Computed values

Calculations on arsenene/In2Se3-tet bilayer with r2SCAN+rVV10 with HSE06 band edges (remark: this method failed a lab check: barrier for holes) yield a hole barrier from the lower sheet into the upper of 0.216 eV. Calculations on HfSeS/MoSeS bilayer with r2SCAN+rVV10 with HSE06 band edges (remark: this method failed a lab check: barrier for holes) yield a hole barrier from the lower sheet into the upper of -0.161 eV. Calculations on PbBi2Te4/In2Se3-tet bilayer with r2SCAN+rVV10 with HSE06 band edges (remark: this method failed a lab check: barrier for holes) yield a hole barrier from the lower sheet into the upper of 0.0934 eV. Calculations on WTe2/SnSe bilayer with r2SCAN+rVV10 with HSE06 band edges (remark: this method failed a lab check: barrier for holes) yield a hole barrier from the lower sheet into the upper of 0.0589 eV.